First-principles data

[optB88-vdW//r2SCAN+rVV10] amorphous Si3N4, surface groups: 4.3 NH2/nm² + 4.3 NH/nm², reaction N-H* + HfCp2Cl2 → N-Hf(C5H5)2Cl* + HCl (HfCp2Cl2 = dichlorobis(cyclopentadienyl)hafnium) at a full inhibitor layer of acetylacetone (enol) (bound by Hacac + NH2* → C5H7O2* + NH3; 3.4 per nm²), less one molecule per cell,, 1.16 nm² surface unit cell (remark: not checked against measurements; from a constrained structure, not a true saddle; its edge-sharing tetrahedra may be unusually reactive; one patch of a glass that a learned potential made; the products lie above the transition state; the slab has a lower form): transition-state energy relative to the separated reactants = 1.54 eV, shift of the transition-state energy by the inhibitor, inhibited less uninhibited surface, each at its best site = 1.67 eV
[r2SCAN+rVV10] SiOCH model surface of methylated a-SiO2 (2.8 Si-CH3/nm², 1.4 OH/nm²), reaction Ru(tmm)(CO)3 → Ru(tmm)(CO)2* + CO (Ru(tmm)(CO)3 = tricarbonyl(trimethylenemethane)ruthenium) at a full inhibitor layer of acetic acid (bound by AcOH + OH* → C2H3O2* + H2O; 0.7 per nm²), 1.45 nm² surface unit cell (remark: not checked against measurements; an unconfirmed saddle; one patch of a glass that a learned potential made; the slab may have a lower form): transition-state energy relative to the separated reactants = 1.22 eV, energy barrier with respect to the adsorbed state = 1.74 eV, shift of the transition-state energy by the inhibitor, inhibited less uninhibited surface, each at its best site = 0.02 eV
[rev-vdW-DF2//r2SCAN+rVV10] clean (0001) facet of Ru, reaction [C4H9S]* + HfCl4 → Cl* + [C4H9S]HfCl3 at a full inhibitor layer of butanethiol (bound by BuSH → C4H9S* + ½ H2; 5.7 per nm²), 1.57 nm² surface unit cell (remark: not checked against measurements; from a constrained structure, not a true saddle; the top may be a constrained point on the way into the layer): transition-state energy relative to the separated reactants = 2.25 eV